{"compound": "monoclinic WTeMoO₉", "space_group": "P2/m, #10", "method": "PBEsol", "average nearest-neighbor distance at the 6-coordinate Te site [Å]": 1.917}